monoclinic NiPd5Si6 (space group C2/m, No. 12) | DFT-PBEsol | calculated band gap: 0.00 eV
triclinic C16H11IO (space group P1, No. 1) | TASK | calculated band gap: 2.53 eV
orthorhombic GaIn7P2As6 (space group Pmm2, No. 25), (001)-plane biaxial strain: +1% | B3LYP | calculated band gap: 0.71 eV
rhombohedral TlSbF6 (space group R-3m, No. 166), initial structure: C2/m | DFT-HSE06 | calculated band gap: 5.97 eV
tetragonal CuAu2P (space group P4/mmm, No. 123) | WC | calculated band gap: 0.00 eV
triclinic C14H4S12 (space group P-1, No. 2), 2 GPa | r²SCAN+D3(BJ) | calculated band gap: 0.93 eV
Ba2Lu2O5 (space group Ima2) | DFT-HSE06 | calculated band gap: 3.81 eV
SrPtO3 (space group Cmcm) | DFT-r2SCAN | calculated band gap: 1.30 eV
tetragonal Pt2GeSi (space group P4/nmm, No. 129), lattice fixed to that of Ni2GeSi | rSCAN | calculated band gap: 0.00 eV
rhombohedral MgPbSSe (space group R3m, No. 160), 4 GPa | DFT-PBEsol | calculated band gap: 0.00 eV
orthorhombic AlGaIn2N4 (space group Amm2, No. 38), under uniaxial strain of +1% in the [100] direction | B3PW91 | calculated band gap: 2.17 eV
trigonal RhFeBaO6 (space group P312, No. 149), 3 GPa | DFT-PBEsol (remark: doubtful) | calculated band gap: 0.00 eV